DFT results

Sn4SO7 (R3) | HSE06 (remark: doubtful) | optical constant k at λ = 589 nm: 0.246
SrVSbO6 (Cm) | HSE06 (remark: doubtful) | hole effective mass (harmonic mean over directions): 2.498 m_e
NiCoAl5 (P4/mmm) | HSE06 | calculated electronic band gap: 0.0 eV
GaB3N4 (P-43m) | HSE06 | calculated electronic band gap: 5.0 eV
Ti4C2SbP (P-6m2) | r2SCAN | cell volume per atom: 14 A^3/atom
(100)-oriented Mn2FeNi surface (I-4m2), 5.2 Å thick | PBEsol (remark: doubtful) | net spin moment: 1.0 μB per atom
(100)-oriented NaCd2InS4 surface (I-42m), 9.0 Å thick | PBEsol | EA: 4.3 eV
B2NP (P-4m2) | PBEsol | cell volume per atom: 9 A^3/atom
Ti2Ir (I4/mmm) | LDA | average DOS within approximately ±0.2 eV of the Fermi level: 0.426 states/eV per atom | average band velocity magnitude at E_F: 4.525 10⁵ m/s
Fe6CoPd3Ni2 (P4mm) | r2SCAN | average DOS within approximately ±0.4 eV of the Fermi level: 0.662 states/eV per atom | spin polarisation in the vicinity of the Fermi level: -62.20 % | G_H: 75.22 GPa | isotropic Young's modulus in the Voigt–Reuss–Hill (VRH) scheme: 198.3 GPa | elastic stiffness coefficient c11: 305.4 GPa | elastic stiffness coefficient c12: 82.95 GPa
In2Te3 (P1), indium-site tin (Sn(In)) (4-fold site), 1 in every 14 substituted | HSE06+D3(BJ) (remark: doubtful) | calculated largest gap near E_F: 0.499 eV [expt.: undoped In2Te3 (α, F-43m): band gap 1.12 eV (thermal gap, Hall effect)]
(100)-oriented LaIr2GaGe surface (P4/nmm), 8.4 Å thick | HSE06 | workfunction: 3.8 eV